Relaxed structures from a DFT study of the gas-phase protolysis Nb((CH3)3CN)(N(CH3)2)3 + N2H4 → Nb((CH3)3CN)(N(CH3)2)2(NH2NH) + HN(CH3)2

They can include metastable forms and fragments. Learned potentials proposed many of the starting structures.

A free molecule (8 C, 24 H, 5 N and 1 Nb atoms, singlet), relaxed in ωB97X-D3(BJ):
38
pbc="F F F"
Nb -0.218 -0.788 0.071
C 0.334 3.17 -0.4
H 0.077 4.221 -0.61
H 0.752 3.108 0.617
H 1.115 2.851 -1.108
C -0.902 2.267 -0.525
C -1.465 2.332 -1.953
H -1.778 3.358 -2.208
H -0.704 2.009 -2.681
H -2.335 1.665 -2.05
C -1.978 2.696 0.485
H -2.304 3.732 0.297
H -1.587 2.634 1.512
H -2.853 2.033 0.411
N -0.51 0.908 -0.24
C 0.961 -2.093 2.52
H 2.04 -2.035 2.766
H 0.827 -2.93 1.817
H 0.424 -2.353 3.455
N 0.476 -0.85 1.95
C 0.662 0.262 2.862
H 0.301 1.193 2.405
H 0.11 0.104 3.81
H 1.731 0.397 3.124
C 1.755 -0.5 -2.313
H 1.608 -0.935 -3.322
H 2.848 -0.393 -2.16
H 1.309 0.503 -2.304
N 1.154 -1.328 -1.287
C 1.739 -2.656 -1.264
H 1.596 -3.184 -2.228
H 2.829 -2.617 -1.069
H 1.284 -3.275 -0.476
N -1.963 -1.734 -0.153
H -2.951 -1.778 -0.348
N -1.335 -2.968 0.168
H -1.692 -3.389 1.02
H -1.357 -3.637 -0.594

The products' complex (10 C, 31 H, 6 N and 1 Nb atoms, singlet), relaxed in ωB97X-D3(BJ):
48
pbc="F F F"
Nb -0.09 -0.539 0.44
C -1.975 2.64 -0.888
H -1.756 2.193 -1.871
H -2.812 2.089 -0.43
H -2.293 3.682 -1.055
C -0.738 2.574 0.025
C -1.06 3.249 1.367
H -1.355 4.301 1.219
H -0.179 3.227 2.027
H -1.884 2.722 1.872
C 0.445 3.295 -0.642
H 0.214 4.357 -0.828
H 1.335 3.24 0.005
H 0.695 2.822 -1.604
N -0.391 1.194 0.252
C -1.645 -2.129 -2.196
H -2.152 -2.083 -3.178
H -0.813 -2.844 -2.273
H -2.363 -2.478 -1.443
N -1.126 -0.824 -1.783
C -0.313 -0.206 -2.834
H 0.066 0.76 -2.482
H -0.884 -0.064 -3.771
H 0.552 -0.85 -3.04
C 2.643 -0.155 -0.851
H 2.381 0.841 -0.467
H 3.604 -0.454 -0.386
H 2.828 -0.062 -1.944
N 1.59 -1.105 -0.559
C 1.907 -2.423 -1.051
H 1.109 -3.138 -0.798
H 2.851 -2.811 -0.613
H 2.043 -2.443 -2.155
C 0.443 0.339 3.374
H -0.193 1.162 3.026
H 1.407 0.768 3.718
H -0.043 -0.117 4.262
N 0.636 -0.626 2.315
C 1.481 -1.722 2.739
H 1.032 -2.303 3.574
H 1.675 -2.413 1.905
H 2.465 -1.358 3.098
N -1.002 -2.669 0.86
H -0.783 -2.994 1.795
H -1.359 -3.436 0.302
N -1.88 -1.528 0.833
H -2.397 -1.459 1.701
H -1.914 -0.221 -1.57

The reactants' complex (10 C, 31 H, 6 N and 1 Nb atoms, singlet), relaxed in ωB97X-D3(BJ):
48
pbc="F F F"
Nb 0.044 -0.438 0.124
C 0.689 3.637 0.231
H 0.481 4.673 -0.087
H 0.671 3.597 1.331
H 1.703 3.37 -0.102
C -0.343 2.66 -0.354
C -0.292 2.69 -1.889
H -0.499 3.701 -2.278
H -1.038 1.995 -2.306
H 0.702 2.376 -2.244
C -1.751 3.047 0.127
H -2.499 2.35 -0.285
H -2.017 4.067 -0.195
H -1.803 3.013 1.228
N -0.048 1.324 0.109
C 1.076 -2.44 1.967
H 2.173 -2.515 1.824
H 0.822 -2.967 2.909
H 0.597 -3.012 1.151
N 0.61 -1.066 1.97
C 1.25 -0.259 2.987
H 1.064 -0.659 4.005
H 0.867 0.771 2.945
H 2.351 -0.214 2.852
C 2.764 0.298 -1.187
H 3.744 0.032 -0.741
H 2.465 1.276 -0.788
H 2.924 0.398 -2.281
N 1.754 -0.694 -0.887
C 2.144 -2.005 -1.374
H 1.352 -2.745 -1.185
H 2.325 -1.988 -2.468
H 3.075 -2.366 -0.894
C -0.982 -1.326 -2.608
H -1.957 -1.029 -3.047
H -0.254 -0.532 -2.836
H -0.652 -2.244 -3.138
N -1.071 -1.536 -1.179
C -1.984 -2.605 -0.837
H -2.011 -2.775 0.251
H -1.688 -3.561 -1.316
H -3.024 -2.395 -1.168
N -2.287 -1.281 2.379
H -1.343 -1.381 2.75
H -2.893 -0.886 3.091
N -2.144 -0.384 1.281
H -2.879 -0.563 0.607
H -2.19 0.592 1.556
